Calculated properties

Task: estimate the ωB97X-D3(BJ) result for gaseous FeCl2(CO)3 (name: tricarbonyldichloroiron) (remark: a ground state's spin is unsure).
Answer: largest carbon–iron–chlorine bond angle 103 deg and Cl-Fe-Cl bond angle 154 deg